Calculated properties

1. TbScSe2 in R-3m: r²SCAN (remark: 4f moments left out) total magnetic moment per atom 0.00 Bohr magnetons per atom
2. MgAl4SiP6 in P-421m: r²SCAN total magnetic moment per atom 0.00 Bohr magnetons per atom
3. SrPbMnUO6 in Pc: r²SCAN+U (remark: the magnetic order is undecided) total magnetic moment per atom 0.50 Bohr magnetons per atom
4. Cs3KSnO4 in Cc: r²SCAN total magnetic moment per atom 0.00 Bohr magnetons per atom
5. BaLa2Se4 in I-42d: HSE06 total magnetic moment per atom 0.00 Bohr magnetons per atom
6. Nb3B2C2 in R-3m: rev-vdW-DF2 total magnetic moment per atom 0.00 Bohr magnetons per atom
7. TiIrBe2 in Fm-3m: r²SCAN total magnetic moment per atom 0.00 Bohr magnetons per atom
8. LiSrCuSiS4 in P1: r²SCAN total magnetic moment per atom 0.00 Bohr magnetons per atom
9. BaSe2 (barium diselenide) in C2/c: r²SCANh total magnetic moment per atom 0.00 Bohr magnetons per atom
10. Cu3GeO4 in R3m: r²SCAN (remark: the magnetic order is undecided) total magnetic moment per atom 0.12 Bohr magnetons per atom
11. AgZn4Pd2AuO8 in Pmmm: HSE06 total magnetic moment per atom 0.00 Bohr magnetons per atom
12. Rb2AgVSe4 in Fddd: r²SCAN+rVV10 total magnetic moment per atom 0.00 Bohr magnetons per atom